compound	system	method	remark	¹⁷O NMR quadrupolar coupling parameter C_Q [MHz]	η (EFG)
InGaZnO4 (amorphous)	O atom (bonded to 3 In and 1 Zn; 3.76 Å from the defect) at interstitial H (charge -1; as a hydroxyl; nearest metals Zn at 2.4 Å, Zn at 2.6 Å, In at 2.8 Å, In at 2.8 Å and In at 2.9 Å)	r2SCAN	such values missed their lab check; a learned potential made the glass; it may ionize in a larger cell; metals trap two of the electrons, and in HSE06 such forms are almost never as stable as charge +1	3.89	0.72